According to PBEsol, CaNbOsGa in F-43m (remark: doubtful) has a static dielectric constant of 59.4.

At the r²SCAN level, the lutetium copper germanide LuCuGe in P6_3/mmc shows a density of states within about 0.2 eV of the Fermi level of 0.265 states/eV per atom.

At the LDA level, the Ba-Pt-Zn-In compound BaPtZnIn in R3m (uniaxially strained by +0.75% along [0001]) shows a volume of 25.1 Å³ per atom.

At the PBEsol level, the osmium ruthenium arsenide OsRuAs4 in P2/m (remark: doubtful) shows a static dielectric constant of 34.9.

At the rVV10 level, the rhenium titanium molybdenum telluride ReTiMo2Te8 in Pmm2 shows a bulk modulus of 39 GPa.

At the GLLB-SC level, the mercury fluoride HgF2 in Pnma shows a calculated band gap of 2.96 eV.

At the PBEsol level, TaZr2CN2 in I4mm shows a calculated band gap of 0.00 eV.

According to r²SCAN+rVV10, the Ba-Ir-Ru compound BaIr2Ru in R3m (using the BaIr2Ni cell parameters) has a calculated band gap of 0.00 eV.

In experiments on unstrained Ni3Fe (Pm-3m), the ordered moment is 3 μB (for Fe, ordered alloy, approximate value, neutron scattering). According to r²SCAN, awaruite (Ni3Fe) (+2.4% equibiaxial strain in (001), other strain components zero) has a density of states within about 0.2 eV of the Fermi level of 0.603 states/eV per atom, a mean Fermi velocity of 3.787 10⁵ m/s, a spin polarisation near the Fermi level of -53.85 %, a largest spin moment on one atom of 3.267 μB, an energy relative to the unstrained cell of 17.16 meV/atom and a mean in-plane stress, positive in tension of 9.877 GPa.

According to mTASK, the magnesium vanadium oxide Mg3VO4 in P2/c (remark: doubtful) has a mean electron effective mass of 2.58 electron masses.

At the r²SCAN level, the scandium ruthenium boride ScRu3B2 in P6/mmm (using the LuRu3B2 cell parameters) shows a mean distance to the nearest neighbour of 2.313 Å and a mean distance from the Sc site to its 20 nearest neighbours of 3.108 Å.

According to HSE06, InGa2BP4 in R3m has a volume of 19.4 Å³ per atom.